Computed values

DFT (PBEsol) gives ScAsO3 (space group R3m) an incompressibility of 90 GPa. HSE06+D3 gives C8H7ClO2Ru (space group P-1) a longest C bond length in the first coordination shell of 1.483 Å. HSE06 hybrid DFT gives Ag8Zr (space group I4/mmm) an E_f of 0.08 eV per atom. PET-OMAD-S (machine-learned potential) predicts that Rh3Zn2Bi (space group P-3m1) has a modulus of rigidity (Hill average) of 32.03 GPa, a Young's modulus E in the Hill approximation of 90.16 GPa, a stiffness matrix element C11 of 238.2 GPa, a stiffness matrix element C12 of 139.3 GPa, a stiffness matrix element C13 of 122.5 GPa and a stiffness matrix element C33 of 223.2 GPa. r2SCAN+D3(BJ) predicts that tantalum dioxide (space group I41/a) has a harmonic mean of the directional hole effective masses of 2.560 m_e. r2SCAN+rVV10 predicts that FeNiSe (space group P-3m1) has a magnetic moment of 1.17 μ_B/atom. PET-OMAD-S (machine-learned potential) predicts that Ni4Ru3Al (space group Pmmm) (-1.5% biaxial strain in the (001) plane) has a mean atomic volume of 11.7 Å^3/atom. EAM (force field) gives Zr2PdNi3Al2 (space group P3m1) (remark: without LO-TO splitting) an ω_max(Γ) of 298 cm-1. PBE0 gives WCl3Br (space group C2/m) (pressure: 2 GPa) a calculated lowest direct bandgap of 1.922 eV. rigid-ion Morse (force field) predicts that ordered Sr2Sn0.5Ge0.5O4 (space group Cmmm) (remark: without LO-TO splitting) has an ω_max(Γ) of 878 cm-1. PET-OMat-S (machine-learned potential) predicts that Hf6ScGaN (space group F-43m) has an E_f of -0.46 eV per atom. OFR2 predicts that OsRuRh8 (space group P2/m) ((100)-plane biaxial strain: -1%) has a calculated bandgap energy of 0.00 eV. r2SCANh gives Hf2Sn3S6Se4 (space group P3m1) (pressure: 1 GPa) a calculated bandgap energy of 1.48 eV. r2SCAN meta-GGA predicts that Pb3MgHg2Te6 (space group Cmmm) has a mean atomic volume of 31.5 Å^3/atom. vdW-DF-cx predicts that TiNiAgAl (space group F-43m) (remark: without LO-TO splitting) has an ω_max(Γ) of 334 cm-1. r2SCAN meta-GGA predicts that MgCu5Sn (space group P4/mmm) has an average DOS within approximately ±0.2 eV of the Fermi level of 0.305 states/eV per atom. DFT-LDA gives LiAgPbN2 (space group P-4m2) a mean atomic volume of 14.6 Å^3/atom. EAM (force field) gives CoPt2Cu (space group P4/mmm) an incompressibility of 214 GPa. HSE06 hybrid DFT predicts that TlCrIO6 (space group C2) (spin-parallel state) has a maximum spin magnetic moment on a single atom of 2.020 Bohr magnetons. r2SCAN meta-GGA gives AuCd5Ga4 (space group R-3m) (in the unit cell of AuZn5Ga4) an average distance from each atom to its closest neighbor of 2.676 Å and a Cd-site bond length averaged over the 12 nearest neighbours of 2.851 Å. DFT (PBEsol) predicts that K4Au2PBi (space group Amm2) (remark: doubtful) has a harmonic mean of the directional hole effective masses of 1.154 m_e. r2SCAN meta-GGA predicts that Ni4SiGe3 (space group Pm) (+3% biaxial strain in the (010) plane) (remark: doubtful) has a strain energy per atom of 10.69 meV atom⁻¹. SevenNet-l3i5 (machine-learned potential) predicts that SrMgYTaO6 (space group F-43m) has a lowest optical phonon frequency at Γ (imaginary shown as negative) of -276.4 cm-1. r2SCAN meta-GGA gives Ba3In2O6 (space group I4/mmm) a refractive index at a wavelength of 193 nm of 2.393, a k at 193 nm of 0.855 and an energy at which optical absorption first reaches 10 per micrometre of 3.861 eV. HSE06 hybrid DFT predicts that Ba2SrInO (space group P4/mmm) has a stiffness matrix element C33 of 63.16 GPa, a stiffness matrix element C44 of 28.40 GPa, a Poisson's ratio ν_H in the Hill approximation of 0.241, a longitudinal wave velocity of the polycrystalline aggregate of 3.485 km s⁻¹, an isotropic aggregate V_S of 2.035 km s⁻¹ and a Debye temperature from elastic wave velocities of 211.9 K. MS2 predicts that TaS2 (space group R-3m) (+2.25% shear strain between [11-20] and [0001]) has a calculated bandgap energy of 0.00 eV. DD-RSH-CAM gives C4H6N4O3Se2 (space group P-1) (pressure: 3 GPa) a calculated bandgap energy of 5.53 eV. AM05 predicts that MnSn2TaO8 (space group Imm2) (remark: doubtful: it includes the strain energy of another functional's geometry) has a ΔE relative to the Cmmm configuration of -10.68 meV atom⁻¹. DFT (PBEsol) gives Ta2Pt9Ni (space group P4/mmm) (remark: without LO-TO splitting) an ω_max(Γ) of 191 cm-1. PET-OMat-S (machine-learned potential) gives Sn7Si2C (space group R3m) an E_f of 0.54 eV per atom. LAK gives BaRa2Sc3Si3H3 (space group R3) a calculated bandgap energy of 1.26 eV. GW (G0W0@HSE06) gives Au2HgSiS3Se (space group Cm) a calculated bandgap energy of 1.53 eV.